DFT results

crystal  space group  system  functional  remark  result
ordered In0.4Al0.6N  C2/m  +2% isotropic strain within the (001) plane  GW (G0W0@r2SCAN)  -  calculated lowest direct band-gap energy E_dir 3.156 eV
V3Co2Ga3  P-62m  -  PET-OMat-S (machine-learned potential)  -  lowest q = 0 optical phonon frequency ν_opt (minus sign if imaginary) 122.1 cm-1
CoZrO3  R-3  -  DFT (PBEsol)  -  atomic volume 11.2 Å³ per atom
Co2AlSn2  P-3m1  +1% isotropic strain within the (10-10) plane  PET-OMAD-S (machine-learned potential)  -  strain-induced change in total energy 2.180 meV per atom; ⟨σ∥⟩ (tension positive) 2.178 GPa
Sc3TiN2  P6_3/mmc  pressurized to 6 GPa  DFT (PBEsol)  -  density of electronic states g(E) within roughly 0.4 eV on either side of the Fermi level 0.704 states/eV per atom
NaLuSe2  R-3m  constrained to the NaGdSe2 lattice  HSEsol  -  calculated VBM–CBM gap 2.90 eV
CrMnCo4Al2  R-3m  -  r2SCAN meta-GGA  -  calculated VBM–CBM gap 0.00 eV
NbRu2Ni3Al4  P4mm  -  r2SCAN+rVV10  doubtful: it includes the strain energy of another functional's geometry  E_form -0.61 eV/atom
Au2Al3Zn  Pn-3m  -  MACE-MPA-0 (machine-learned potential)  -  E_form -0.36 eV/atom
Fe2CoNi  P4/mmm  -  DFT (PBEsol)  -  total magnetic moment per atom 1.78 μB per atom
IrNi5  Cmmm  -  DFT (PBEsol)  -  ρ 12.14 g/cm3; average nearest-neighbor distance 2.478 Å; length of lattice vector a 3.544 Å; unit-cell edge length b 10.55 Å; lattice parameter c 3.552 Å; average of the 12 shortest interatomic distances from the Ir site 2.512 Å
ordered Hf0.75Ti0.25Fe2  R3m  -1.5% isotropic strain within the (10-10) plane  PET-OMat-S (machine-learned potential)  -  strain-induced change in total energy 4.395 meV per atom; ⟨σ∥⟩ (tension positive) -3.462 GPa